{"formula": "the aqueous equilibrium [TaO(OH)4(H2O)]⁻ + C2H2O4 ⇌ [Ta(C2O4)(OH)4]⁻ + 2 H2O", "case": "ligand, in any protonation state: oxalate", "xc": "r2SCAN-D4/SMD//B3LYP-D4 with no outer waters", "remark": "not checked against measurements, and ωB97M-V/SMD's mean absolute error on binding constants is 8.1 log units", "log10 of the equilibrium constant at 25 °C": 18.6}
{"formula": "exchange reaction H2O2 + [B(OH)4]⁻ ⇌ H2O + [B(HO2)(OH)3]⁻ in aq. solution", "case": "ligand, in any protonation state: peroxide", "xc": "ωB97M-V/SMD//B3LYP-D4 with no outer waters", "remark": "not checked against measurements, and ωB97M-V/SMD's mean absolute error on binding constants is 8.1 log units", "log10 of the equilibrium constant at 25 °C": 3.1, "standard Gibbs energy of reaction at 25 °C [kJ/mol]": -17.6}
{"formula": "aqueous equilibrium [Hf(OH)2(H2O)6]²⁺ + Cl⁻ + H⁺ ⇌ [HfCl(OH)(H2O)6]²⁺ + H2O", "xc": "PBE0-D3(BJ)/SMD//B3LYP-D4 with no outer waters and a literature proton hydration energy", "remark": "not checked against measurements, and ωB97M-V/SMD's mean absolute error on binding constants is 8.1 log units", "log10 of the equilibrium constant at 25 °C": 8.2}
{"formula": "exchange reaction HF + [SiF4(OH)(H2O)]⁻ ⇌ H2O + [SiF5(H2O)]⁻ in aq. solution", "xc": "ωB97M-V/SMD//B3LYP-D4 with 12 explicit outer waters", "remark": "not checked against measurements, and ωB97M-V/SMD's mean absolute error on binding constants is 1.8 log units", "log10 of the equilibrium constant at 25 °C": 6.4, "standard Gibbs energy of reaction at 25 °C [kJ/mol]": -36.4}
{"formula": "conversion of [Ti(OH)4(H2O)2] to [Ti(H3SiO4)(OH)3(H2O)2] in water with uptake of H4SiO4 and release of H2O", "case": "ligand, in any protonation state: silicate", "xc": "PBE0-D3(BJ)/SMD//B3LYP-D4 with 12 explicit outer waters", "remark": "not checked against measurements, and ωB97M-V/SMD's mean absolute error on binding constants is 1.8 log units", "log10 of the equilibrium constant at 25 °C": 2.6}
{"formula": "aqueous 1:1 reaction between [TiO(OH)4]²⁻ and neutral C2H2O4 yielding [TiO(C2O4)(OH)2]²⁻ with loss of 2 H2O", "case": "ligand, in any protonation state: oxalate", "xc": "ωB97M-V/SMD//B3LYP-D4 with 12 explicit outer waters plus a DLPNO-CCSD(T) correction found without them", "remark": "not checked against measurements, and ωB97M-V/SMD's mean absolute error on binding constants is 1.8 log units", "log10 of the equilibrium constant at 25 °C": 18.0}
{"formula": "reaction of [Sb(OH)3] with H⁺ and Cl⁻ in water to give [SbCl(OH)2] and H2O", "xc": "r2SCAN-D4/SMD//B3LYP-D4 with 12 explicit outer waters", "remark": "not checked against measurements, and ωB97M-V/SMD's mean absolute error on binding constants is 1.8 log units", "log10 of the equilibrium constant at 25 °C": -2.3}
{"formula": "aqueous complex formation ([Hf(OH)2(H2O)6]^2+ + C2H5NO2 = [Hf(C2H5NO2)(OH)2(H2O)3]^2+ + 3 H2O)", "case": "ligand, in any protonation state: glycinate", "xc": "ωB97M-V/SMD//B3LYP-D4 with 12 explicit outer waters", "remark": "not checked against measurements, and ωB97M-V/SMD's mean absolute error on binding constants is 1.8 log units", "log10 of the equilibrium constant at 25 °C": 5.0, "standard Gibbs energy of reaction at 25 °C [kJ/mol]": -28.3}
{"formula": "aqueous equilibrium [WO4]²⁻ + Cl⁻ + H2O + H⁺ ⇌ [WO2Cl(OH)3]²⁻", "xc": "PBE0-D3(BJ)/SMD//B3LYP-D4 with no outer waters and a literature proton hydration energy", "remark": "not checked against measurements, and ωB97M-V/SMD's mean absolute error on binding constants is 8.1 log units", "log10 of the equilibrium constant at 25 °C": 4.6}
{"formula": "aqueous complex formation ([Zr(OH)2(H2O)6]^2+ + NH2OH = [Zr(NH2O)(OH)(H2O)5]^2+ + 2 H2O)", "case": "ligand, in any protonation state: hydroxylamine", "xc": "DLPNO-CCSD(T)/CBS//B3LYP-D4 plus ωB97M-V/SMD solvation with no outer waters", "remark": "not checked against measurements, and ωB97M-V/SMD's mean absolute error on binding constants is 8.1 log units", "log10 of the equilibrium constant at 25 °C": 8.8}
{"formula": "aqueous equilibrium [MoO3(OH)]⁻ + C3H4O4 ⇌ [MoO2(C3H2O4)(OH)(H2O)]⁻", "case": "ligand, in any protonation state: malonate", "xc": "PBE0-D3(BJ)/SMD//B3LYP-D4 with no outer waters", "remark": "not checked against measurements, and ωB97M-V/SMD's mean absolute error on binding constants is 8.1 log units", "log10 of the equilibrium constant at 25 °C": -0.2}
{"formula": "aqueous equilibrium [NbO(OH)4(H2O)]⁻ + C6H6O2 ⇌ [NbO(C6H4O2)(OH)2(H2O)]⁻ + 2 H2O", "case": "ligand, in any protonation state: catecholate", "xc": "ωB97M-V/SMD//B3LYP-D4 with 12 explicit outer waters", "remark": "not checked against measurements, and ωB97M-V/SMD's mean absolute error on binding constants is 1.8 log units", "log10 of the equilibrium constant at 25 °C": 7.6, "standard Gibbs energy of reaction at 25 °C [kJ/mol]": -43.4}
{"formula": "the aqueous equilibrium [TiOCl3(OH)]²⁻ + Cl⁻ + H⁺ ⇌ [TiOCl4]²⁻ + H2O", "xc": "ωB97M-V/C-PCM//B3LYP-D4 with no outer waters and a literature proton hydration energy", "remark": "not checked against measurements, and ωB97M-V/SMD's mean absolute error on binding constants is 8.1 log units", "log10 of the equilibrium constant at 25 °C": 4.7}
{"formula": "the aqueous equilibrium [ReO3(OH)(H2O)] + H2O2 ⇌ [ReO2(O2)(OH)(H2O)] + H2O", "case": "ligand, in any protonation state: peroxide", "xc": "ωB97M-V/SMD//B3LYP-D4 with 12 explicit outer waters", "remark": "not checked against measurements, and ωB97M-V/SMD's mean absolute error on binding constants is 1.8 log units; a species may have a lower form; a species often fell apart among outer waters", "log10 of the equilibrium constant at 25 °C": -1.8, "standard Gibbs energy of reaction at 25 °C [kJ/mol]": 10.2}
{"formula": "the aqueous equilibrium [TeO(OH)5]⁻ + C2H4O2 ⇌ [TeO(C2H3O2)(OH)4]⁻ + H2O", "case": "ligand, in any protonation state: acetate", "xc": "DLPNO-CCSD(T)/CBS//B3LYP-D4 plus ωB97M-V/SMD solvation with no outer waters", "remark": "not checked against measurements, and ωB97M-V/SMD's mean absolute error on binding constants is 8.1 log units", "log10 of the equilibrium constant at 25 °C": -0.5}
{"formula": "conversion of [Hf(OH)4(H2O)2] to [Hf(HO2)(OH)3(H2O)2] in water with uptake of H2O2 and release of H2O", "case": "ligand, in any protonation state: peroxide", "xc": "ωB97M-V/SMD//B3LYP-D4 with 12 explicit outer waters plus a DLPNO-CCSD(T) correction found without them", "remark": "not checked against measurements, and ωB97M-V/SMD's mean absolute error on binding constants is 1.8 log units", "log10 of the equilibrium constant at 25 °C": 5.1}